When Sc3Co2Cd (space group P4/mmm, #123) is calculated with r2SCAN, the magnetization M is 0.00 μB/atom.
We ran r2SCAN on Gd4Pt3Bi4 (space group P-43m, #215) and found that its maximum on-site magnetic moment is 7.06 Bohr magnetons, its magnetic polarization J is 0.00 T, its abs((N_↑ − N_↓)/(N_↑ + N_↓)) at E_F is 0.0 % and its energy by which FM order is favored over the best competing order is -8 meV per magnetic atom.
We ran r2SCAN on Fe2ReAl (space group P4/mmm, #123) and found that its maximum on-site magnetic moment is 2.47 Bohr magnetons, its magnetic polarization J is 0.00 T, its abs((N_↑ − N_↓)/(N_↑ + N_↓)) at E_F is 0.0 % and its energy by which FM order is favored over the best competing order is -303 meV per magnetic atom.
We ran HSE06 on Li2YVN3 (space group C2/m, #12) and found that its computed smallest valence-to-conduction band separation at the same k-point is 1.26 eV.
When Cs2KAlF6 (space group P1, #1) is calculated with r2SCAN, the volume is 18.2 A^3/atom.
We ran r2SCAN on LuAlO3 (LuAP) (space group R-3c, #167) and found that its density is 8.41 g/cm^3, its formation energy ΔE_cp relative to the most competing phases is 63 meV/atom and its cohesive energy per atom is 6.84 eV per atom. Experimentally, LuAlO3 (perovskite, Pnma) has a density of 8.34 g/cm³ (single crystal).
When LiBS2 (lithium metathioborate) (space group I-42d, #122) is calculated with r2SCAN, the density is 2.30 g/cm^3 and the cohesive energy per atom is 4.34 eV per atom.
We ran r2SCAN+rVV10 on BaCu3O4 (space group Cmmm, #65) and found that its maximum on-site magnetic moment is 0.57 Bohr magnetons and its magnetic polarization J is 0.00 T.
When AgRe2O6 (space group P4/mmm, #123) is calculated with r2SCAN, the density is 8.67 g/cm^3, the formation energy ΔE_cp relative to the most competing phases is 113 meV/atom, the cohesive energy per atom is 5.34 eV per atom and the total density of states (TDOS) at E_F is 0.22 per eV per atom.
We ran PBE on Ni3Sn-type MoRh3 and found that its density is 11.76 g/cm^3, its formation energy ΔE_cp relative to the most competing phases is -157 meV/atom, its cohesive energy per atom is 6.13 eV per atom and its total density of states (TDOS) at E_F is 0.89 per eV per atom.
We ran r2SCAN on SrIr3Ge2 (space group P6/mmm) and found that its density is 12.63 g/cm^3, its cohesive energy per atom is 5.71 eV per atom and its total density of states (TDOS) at E_F is 0.39 per eV per atom.
When AgBrF5 (space group P4/m) is calculated with r2SCAN+rVV10, the maximum on-site magnetic moment is 0.36 Bohr magnetons, the magnetic polarization J is 0.00 T and the energy by which FM order is favored over the best competing order is -27 meV per magnetic atom.